DFT-PBEsol predicts that Gd2CoAl4Si2 (No. 139) ([110]–[001] shear strain: +3%) has a nearest-neighbor distance averaged over all atoms of 2.579 Å, a shortest bond length from Al to its first coordination sphere of 2.395 Å and a largest Al–ligand distance in the first coordination shell of 3.089 Å. DFT-HSE06 predicts that In2B2P3As (No. 156) (remark: doubtful: it includes the strain energy of another functional's geometry) has a formation energy per atom of 0.08 eV per atom.